[r2SCAN] NaCaPt2In in Imm2, orthorhombic: ΔHf = -0.7 eV atom⁻¹
[r2SCAN+rVV10] Na2Mn2P3O9N in P213: ΔHf = -2.2 eV atom⁻¹
[r2SCAN] AgHg(SeO4)2 in P-1, triclinic: ΔHf = -0.5 eV atom⁻¹
[PBEsol] cupric nitrate in P-1, triclinic: ΔHf = -0.4 eV atom⁻¹; vs experiment: Cu(NO3)2 (phase not stated): formation enthalpy -302 kJ/mol (298.15 K)
[HSE06] KMo2Br7 in Fmm2, orthorhombic: ΔHf = -1.0 eV atom⁻¹
[PBE] Na6O2Te in Fm-3m, cubic: ΔHf = -1.1 eV atom⁻¹
[r2SCAN] K2AuBi in Cmcm, orthorhombic: ΔHf = -0.5 eV atom⁻¹
[r2SCAN] Sm2MgSi2 in P4/mbm, tetragonal: ΔHf = -0.8 eV atom⁻¹